| compound | symmetry | system | theory | remark | result |
|---|---|---|---|---|---|
| ordered SrSn0.75Si0.25 | Pmm2 | - | DFT-LDA | - | volume 31.0 Å³ per atom |
| Pt5Pd2Zn | I4/mmm | - | MACE-MPA-0 (machine-learned potential) | - | formation energy -0.19 eV per atom |
| FeSnPb | Ima2 | - | DFT (PBEsol) | - | volume 19.6 Å³ per atom |
| LiSb3O4Cl2 | Amm2 | - | SevenNet-l3i5+D3(BJ) (machine-learned potential) | without LO-TO splitting | highest zone-center phonon 546 cm⁻¹ |
| BeCd2SSe2 | Imm2 | on the lattice of BeZn2SSe2 | HSE06 hybrid DFT | - | calculated band gap 2.62 eV |
| NbZr2Te3SSe2 | Cm | - | PBEsol+DMFT | - | calculated band gap 0.00 eV |
| Zn7InN2 | P4/mmm | - | MACE-MPA-0 (machine-learned potential) | - | elastic constant C44 1.84 GPa; Poisson's ratio (Hill average) 0.445 |
| C8H12P4 | P-1 | 1.5 GPa | rVV10 | - | longest distance from C to its first shell of neighbours 1.560 Å; change in volume -10.20 % |